At the DFT (PBEsol) level, Al$_{3}$PdCa$_{2}$ [P6$_{3}$/mmc, #194] shows a B$_{0}$ of 73 GPa.

According to DFT (PBEsol), BiMg$_{2}$Sr$_{4}$P$_{3}$ [Cm, #8] has a B$_{0}$ of 43 GPa.

At the PET-OMat-S (machine-learned potential) level, ZnRhSc$_{2}$ [P4/mmm, #123] shows a B$_{0}$ of 98 GPa.

At the DFT (PBEsol) level, Li$_{4}$TeSeO$_{8}$ [P222$_{1}$, #17] shows a B$_{0}$ of 76 GPa.

According to PET-OMat-S (machine-learned potential), Sn$_{2}$AgAu [P2$_{1}$/m, #11] has a B$_{0}$ of 65 GPa.

At the MACE-MPA-0 (machine-learned potential) level, Al$_{4}$AsSb$_{3}$ [I$\bar{4}$2m, #121] shows a B$_{0}$ of 56 GPa.

According to DFT (r2SCAN), Pb$_{3}$Sn$_{5}$Ru [P$\bar{6}$2m, #189] has a B$_{0}$ of 54 GPa.

At the PET-OMat-S (machine-learned potential) level, TaV2Ni [Ama2] shows a B$_{0}$ of 184 GPa.